{"compound": "trigonal SnAcSbO6", "space_group": "P-31c", "method": "r2SCAN with spin–orbit coupling", "VB spin splitting [meV]": 0.00, "spin-splitting coefficient α_VB [eV Å]": 0.00, "CB spin splitting [meV]": 0.00, "CB spin-splitting coefficient α [eV Å]": 0.00}
{"compound": "monoclinic SrAu2N2H6", "space_group": "C2/m", "method": "r2SCAN+rVV10", "d_NN(N–H) [Å]": 1.02, "d_NN(Sr–N) [Å]": 2.68, "shortest Au–Au distance [Å]": 2.86}
{"compound": "tetragonal Zn4Mg4Ba", "space_group": "P4_2/nmc", "method": "DFT-r2SCAN", "remark": "metallic, and in good metals electrons carry most of the heat", "Pugh's ratio B/G": 3.66, "compressional wave velocity [km s⁻¹]": 3.72, "transverse sound velocity [km s⁻¹]": 1.67, "Debye sound velocity v_D [km s⁻¹]": 1.88, "Debye temperature [K]": 197, "minimum lattice contribution to the thermal conductivity [W/(m K)]": 0.49}
{"compound": "La3MnGa3", "space_group": "C2/m", "method": "DFT-r2SCAN", "La 5d orbital occupancy per atom": 2.1, "lanthanum 5d band centre (filled states only, Fermi level at zero) [eV]": -1.54, "La 4f orbital occupancy per atom": 0.1, "lanthanum 4f band centre (filled states only, Fermi level at zero) [eV]": -0.98, "Mn 3d orbital occupancy per atom": 5.4, "manganese 3d band centre (filled states only, Fermi level at zero) [eV]": -3.25}